With r²SCAN molecular dynamics, we obtain for the recoil ejection of SiO from the surface of Si₀.₅Ge₀.₅(100)-(2×1) with one H on each dimer atom, then O added at 3.3 per nm² (E_kick = 14.81 eV away from the surface along its normal, on SiO as a whole incl. bridging ligands, single run, 3 Si-Ge and 1 O-Si anchoring bonds, Si 3.54 Å below the topmost atom, 1.22 nm² cell, 0 K) a normal translational energy of SiO at t = 6.86 fs of 11.50 eV, a normal translational energy of SiO at t = 14.94 fs of 7.72 eV, a normal translational energy of SiO at t = 23.72 fs of 5.92 eV, a normal translational energy of SiO at t = 34.13 fs of 4.94 eV, a normal translational energy of SiO at t = 46.13 fs of 4.30 eV and a normal translational energy of SiO at t = 56.53 fs of 4.13 eV.